Computed values

cubic GaAs, Be_{Ga}-H_{i}, charge 0, atom: As with 1 H at 1.53 Å and 3 Ga at 2.46 to 2.47 Å, 1.5 Å from the defect by HSE06 ΔSCF on r2SCAN geometries (remark: such values missed their lab check; one k-point can split like atoms by about 0.3 eV) → core-level As 3d binding-energy shift (relative to the perfect crystal) 0.65 eV
Al2O3 on As-terminated In0.5Ga0.5As(001), As atom (bonded to 1 Ga at 2.45 Å, 1 Al at 2.58 Å and 1 In at 2.67 Å; 1.7 Å from the defect's centre; 0.8 Å into the In0.5Ga0.5As from the interface) at an As dangling bond (backed by one Al, one Ga and one In) with added F (charge -2; 0.1 Å into the In0.5Ga0.5As from the interface) in a stack by r2SCAN ΔSCF on HSE06 geometries (remark: atoms' shifts narrowly missed their lab check; one small model of the interface; the alloy is an ordered stand-in; the passivant doesn't stay bonded at the defect; the defect has rebonded away from its first site) → core-level As 3d binding-energy shift (relative to the mean line inside the In0.5Ga0.5As without the defect) -0.84 eV